{"compound": "a-Si3N4 with 4.3 F/nm² and 4.3 NH/nm²", "system": "reaction HfCl4 → HfCl3* + Cl* (opening one of the surface's Si-N bonds), 1.16 nm² supercell", "method": "ωB97M-V//r2SCAN+rVV10", "remark": "not checked against measurements; its edge-sharing tetrahedra may be unusually reactive; one patch of a glass that a learned potential made; the slab has a lower form", "reaction energy (from the separated reactants to the adsorbed products) [eV]": -0.53}
{"compound": "P21/c monoclinic HfO2 with 6.25% La and 6.25% Gd cation-site substitution and 3.12% compensating O-site vacancies", "system": "stress-free, Hf28La2Gd2O62 SQS supercell, one configuration", "method": "r2SCAN+rVV10", "monoclinic angle [degrees]": 98.2, "volume per cation site [Å³]": 35.18}
{"compound": "wurtzite AlN alloyed with Zn and Hf at 16.7% and 16.7% of the cation sites, respectively", "system": "single-domain, fully relaxed Al32Zn8Hf8N48 supercell, one special quasi-random structure", "method": "r2SCAN+rVV10", "remark": "not checked against measurements", "elastic constant C11 [GPa]": 321, "elastic constant C12 [GPa]": 144, "elastic constant C13 [GPa]": 124, "elastic constant C33 [GPa]": 266, "elastic constant C44 [GPa]": 95}
{"compound": "bare Mo(110)", "system": "C atom (bonded to H, 2 C and Ru; one of 4 alike) of intact adsorbed tricarbonyl(1,3-cyclohexadiene)ruthenium, coverage 0.89 per nm²", "method": "PBEsol ΔSCF on r2SCAN+rVV10 geometries", "remark": "its lab check passed, but had no case like this; a charge-transfer final state, so the main line may lie higher", "core-level C 1s binding energy (from the Fermi level, calibrated to one measured line) [eV]": 284.18}
{"compound": "aqueous conversion of [Ru(C2H3O2)2(H2O)4]⁺ (octahedral, doublet, ligand bound by 2 carboxyl O) to [Ru(C2H3O2)(C2H4O2)(OH)(H2O)3]⁺ (octahedral, doublet, ligand bound by 2 carboxyl O, protonated at carboxyl O)", "system": "balanced by liquid water; ligand, in any protonation state: acetate", "method": "LC-ωPBE-D3(BJ)/SMD//B3LYP-D4 with no outer waters", "remark": "not checked against measurements", "standard Gibbs energy change at 25 °C [kJ/mol]": 3.6}
{"compound": "gaseous NbFCl4⁻", "system": "doublet, anion of: tetrachlorofluoroniobium", "method": "ωB97X-D3(BJ)", "largest Cl-Nb-F angle [degrees]": 123}
{"compound": "amorphous SiO2 with 4.1 OH per nm²", "system": "surface O atom (bonded to H and Si, and to Mg of the adsorbate; 0.2 Å below the adsorbate-free surface's top heavy atom) beside the adsorbed product of the step O-H* + O-Mg(C5H5)* → (O)2Mg* + CpH (earlier: MgCp2 binds at O-H and loses Cp as CpH), coverage 0.69 per nm²", "method": "HSE06 ΔSCF on r2SCAN+rVV10 geometries", "remark": "its lab check passed, but had no case like this; one small patch, and a learned potential made the glass; the surface is metastable, as it has a lower form; the product may have lower forms", "core-level O 1s binding energy (from the vacuum level of the adsorbate-free surface, calibrated to one measured line) [eV]": 539.92, "core-level O 1s binding-energy shift (relative to the substrate's own line) [eV]": 1.75}
{"compound": "amorphous In-Ga-Zn oxide (In:Ga:Zn = 1:1:4)", "system": "O atom (neighbours Zn at 2.01 Å (which has 4 O), In at 2.15 Å (5 O), In at 2.16 Å (6 O), Zn at 2.18 Å (5 O)), defect-free, quenched sample 2, 1 eV broadening, energy scale calibrated to ZnO's measured peak", "method": "r2SCAN with half a core hole", "remark": "such values missed their lab check; a learned potential made the glass", "onset of the O K-edge absorption (where the cross-section reaches 0.25 Mb) [eV]": 531.02, "centroid of the O K-edge absorption (over 528 to 548 eV) [eV]": 538.42, "peak energy of the O K-edge absorption (1st of 3 peaks) [eV]": 533.0, "peak energy of the O K-edge absorption (2nd of 3 peaks) [eV]": 537.7, "peak energy of the O K-edge absorption (3rd of 3 peaks) [eV]": 540.2}